Simulation summary

CaPbTe2 [P4/mmm] by HSEsol (remark: doubtful: it includes the strain energy of another functional's geometry) => energy of mixing from CaTe and PbTe in the Fm-3m structure 58.14 meV/atom